Simulation summary

Within ωB97M-V//ωB97X-D3(BJ), the gas-phase dissociative electron attachment e⁻ + Ru(NMe2)3 → Ru(NMe2)2 + NMe2⁻ (remark: not checked against measurements) is found to have a thermochemical threshold energy at 0 K of 2.49 eV.
Within PBE0-D3(BJ)//ωB97X-D3(BJ), the gas-phase dissociative ionization e⁻ + Mo(EtCp)(CO)(NO) → Mo(EtCp)(CO)⁺ + NO + 2 e⁻ (remark: not checked against measurements) is found to have a thermochemical threshold energy at 0 K of 9.56 eV.
neutral loss of CF$_3$ on electron ionization of gaseous Al(CF$_3$)Cl (products: AlCl⁺ + CF$_3$ + 2 e⁻) was studied in ωB97M-V//ωB97X-D3(BJ) (remark: not checked against measurements), where its thermochemical threshold energy at 0 K equals 10.47 eV.
the TiCl$_3$⁻ + SiH$_3$O channel of dissociative attachment to TiCl$_3$(OSiH$_3$) in the gas phase was studied in r2SCAN-D4//ωB97X-D3(BJ) (remark: not checked against measurements), where its thermochemical threshold energy at 0 K equals 2.99 eV.
the gas-phase ion-pair dissociation e⁻ + HfCl$_3$(NH$_2$) → HfCl$_2$(NH$_2$)⁺ + Cl⁻ + e⁻ was studied in B2GP-PLYP-D3(BJ)//ωB97X-D3(BJ) (remark: not checked against measurements), where its thermochemical threshold energy at 0 K equals 8.87 eV.
Within ωB97M-V//ωB97X-D3(BJ), the gas-phase dissociative electron attachment e⁻ + SiCl3(NEtMe) → SiCl2(NEtMe) + Cl⁻ (remark: not checked against measurements) is found to have a thermochemical threshold energy at 0 K of 1.23 eV.
Within B2GP-PLYP-D3(BJ)//ωB97X-D3(BJ), the gas-phase dissociative ionization e⁻ + Ga(vinyl)3 → Ga(vinyl)2⁺ + C2H3 + 2 e⁻ (remark: not checked against measurements) is found to have a thermochemical threshold energy at 0 K of 9.64 eV.
Within PBE0-D3(BJ)//ωB97X-D3(BJ), the gas-phase ion-pair formation e⁻ + TiF4(SMe2) → TiF3(SMe2)⁺ + F⁻ + e⁻ (remark: not checked against measurements) is found to have a thermochemical threshold energy at 0 K of 8.99 eV.
VH$_2$⁻ formation by electron attachment to gas-phase VH$_3$ with loss of a neutral hydrogen atom was studied in ωB97M-V//ωB97X-D3(BJ) (remark: not checked against measurements), where its thermochemical threshold energy at 0 K equals 1.50 eV.
the gas-phase dissociative electron attachment e⁻ + InMe2(dmp) → InMe2⁻ + dmp (dmp: 3-dimethylaminopropyl) was studied in ωB97M-V//ωB97X-D3(BJ) (remark: not checked against measurements), where its thermochemical threshold energy at 0 K equals 2.06 eV.
Within CCSD(T)//ωB97X-D3(BJ), the gas-phase ion-pair formation e⁻ + SiF(NHMe) → SiF⁻ + NHMe⁺ (rearranged) + e⁻ (remark: not checked against measurements) is found to have a thermochemical threshold energy at 0 K of 9.55 eV.
the gas-phase dissociative electron attachment e⁻ + pyrazine → C4H3N2 (SMILES [c]1cnccn1) + H⁻ was studied in CCSD(T)//ωB97X-D3(BJ) (remark: not checked against measurements), where its thermochemical threshold energy at 0 K equals 3.87 eV.
the gas-phase dissociative ionization e⁻ + Mo(NtBu)2H → Mo(NtBu)2⁺ + H + 2 e⁻ was studied in PBE0-D3(BJ)//ωB97X-D3(BJ) (remark: not checked against measurements), where its thermochemical threshold energy at 0 K equals 9.16 eV.
dissociative electron attachment to gas-phase AuH producing Au⁻ and H was studied in CCSD(T)//ωB97X-D3(BJ) (remark: not checked against measurements), where its thermochemical threshold energy at 0 K equals 0.82 eV.
Within ωB97M-V//ωB97X-D3(BJ), the gas-phase dissociative ionization e⁻ + AsH2(OMe) → AsH2⁺ + OCH3 + 2 e⁻ (remark: not checked against measurements) is found to have a thermochemical threshold energy at 0 K of 12.08 eV.
the gas-phase dissociative ionization e⁻ + SeH(SiMe3) → Se(SiMe3)⁺ + H + 2 e⁻ was studied in r2SCAN-D4//ωB97X-D3(BJ) (remark: not checked against measurements), where its thermochemical threshold energy at 0 K equals 11.62 eV.
Within CCSD(T)//ωB97X-D3(BJ), the gas-phase dissociative ionization e⁻ + ScCl2(SMe) → ScCl(SMe)⁺ + Cl + 2 e⁻ (remark: not checked against measurements) is found to have a thermochemical threshold energy at 0 K of 11.84 eV.
the gas-phase dissociative ionization e⁻ + HNsBu2 → CH3CH2CH(CH3)NHC(CH3)CH2CH3⁺ + H + 2 e⁻ (parent molecule: di-sec-butylamine) was studied in r2SCAN-D4//ωB97X-D3(BJ), where its thermochemical threshold energy at 0 K equals 8.30 eV.
the gas-phase dissociative electron attachment e⁻ + CF3C≡CH → CF2CCH⁻ + F (parent molecule: 3,3,3-trifluoropropyne) was studied in PBE0-D3(BJ)//ωB97X-D3(BJ) (remark: not checked against measurements), where its thermochemical threshold energy at 0 K equals 3.67 eV.
the reaction Y(OH)$_3$(g) + e⁻ → Y(OH)$_2$(g) + OH⁻(g) was studied in r2SCAN-D4//ωB97X-D3(BJ) (remark: not checked against measurements), where its thermochemical threshold energy at 0 K equals 3.54 eV.
Within r2SCAN-D4//ωB97X-D3(BJ), the gas-phase dissociative electron attachment e⁻ + In(MeCp) → In⁻ + MeCp (remark: not checked against measurements; an atom's spin-orbit lowering may be too small) is found to have a thermochemical threshold energy at 0 K of 2.53 eV.
Within ωB97M-V//ωB97X-D3(BJ), the gas-phase dissociative electron attachment e⁻ + CH2=CMeCOOMe → CH3C(CH2)CO2⁻ + CH3 (parent molecule: methyl methacrylate) (remark: not checked against measurements) is found to have a thermochemical threshold energy at 0 K of 0.35 eV.
the gas-phase electron-impact dissociative ionization e + VOBr$_2$ → VOBr⁺ + Br + 2e was studied in CCSD(T)//ωB97X-D3(BJ) (remark: not checked against measurements; some of this molecule's thresholds have a large triples correction), where its thermochemical threshold energy at 0 K equals 12.17 eV.
YI$_2$⁻ formation by electron attachment to gas-phase YI$_3$ with loss of a neutral iodine atom was studied in PBE0-D3(BJ)//ωB97X-D3(BJ) (remark: not checked against measurements), where its thermochemical threshold energy at 0 K equals 2.30 eV.
Within PBE0-D3(BJ)//ωB97X-D3(BJ), the gas-phase dissociative ionization e⁻ + HfCl(OMe) → Hf(OMe)⁺ + Cl + 2 e⁻ (remark: not checked against measurements; the spin-orbit correction may lower a closed shell slightly too much) is found to have a thermochemical threshold energy at 0 K of 11.25 eV.
Within B2GP-PLYP-D3(BJ)//ωB97X-D3(BJ), the gas-phase ion-pair formation e⁻ + c-C4H3F5 → C4H2F5⁺ (SMILES FC1[CH]C(F)(F)C1(F)F) (rearranged) + H⁻ + e⁻ (parent molecule: 1,1,2,2,3-pentafluorocyclobutane) (remark: not checked against measurements) is found to have a thermochemical threshold energy at 0 K of 11.83 eV.
dissociative electron attachment to gas-phase ZrF$_3$ yielding F⁻ and ZrF$_2$ was studied in B2GP-PLYP-D3(BJ)//ωB97X-D3(BJ) (remark: not checked against measurements; a ground state's spin is unsure), where its thermochemical threshold energy at 0 K equals 3.58 eV.
Within B2GP-PLYP-D3(BJ)//ωB97X-D3(BJ), the gas-phase ion-pair formation e⁻ + SiHMe3 → SiHMe2⁺ + CH3⁻ + e⁻ (remark: not checked against measurements) is found to have a thermochemical threshold energy at 0 K of 10.50 eV.
Within PBE0-D3(BJ)//ωB97X-D3(BJ), the gas-phase dissociative electron attachment e⁻ + PH2(SiMe3) → PH(SiMe3)⁻ + H (remark: not checked against measurements) is found to have a thermochemical threshold energy at 0 K of 1.79 eV.
the gas-phase dissociative ionization e⁻ + TiCl(OMe)3 → TiCl(OMe)2 + OCH3⁺ (rearranged) + 2 e⁻ was studied in PBE0-D3(BJ)//ωB97X-D3(BJ) (remark: not checked against measurements), where its thermochemical threshold energy at 0 K equals 11.19 eV.
Within ωB97M-V//ωB97X-D3(BJ), electron ionization of gaseous Al(CF3)Cl2 with neutral loss of AlCl2 to leave CF3⁺ and 2 free electrons (remark: not checked against measurements) is found to have a thermochemical threshold energy at 0 K of 12.30 eV.
the gas-phase dissociative ionization e⁻ + Cu(dmap) → Cu⁺ + dmap + 2 e⁻ (dmap: 1-dimethylamino-2-propoxo) was studied in r2SCAN-D4//ωB97X-D3(BJ) (remark: not checked against measurements), where its thermochemical threshold energy at 0 K equals 11.17 eV.